First-principles data

reaction MoO2(acac)2* → MoO2(CH3C(O)CHC(CH2)O)(acac)* + H* on Mo(321) precovered with 16.2 B per nm², 1.67 nm² cell, acac: acetylacetonate by RPBE//rev-vdW-DF2 (remark: the clean surface was searched harder than the layer; it binds differently on the clean surface) -> ΔΔE_TS (covered − clean, each vs. gas phase) 2.88 eV
bond-breaking step CH3OH* → CH3* + OH* on Ru(10-15) with a pre-adsorbed (EtCp) layer of 1.8 nm⁻², A = 1.69 nm² by rev-vdW-DF2 (remark: this method missed its lab check on clean surfaces' barriers; the clean surface was searched harder than the layer; only an estimate, as no saddle converged; the clean surface's cell may differ in width) -> ΔΔE_TS (covered − clean, each vs. gas phase) -0.42 eV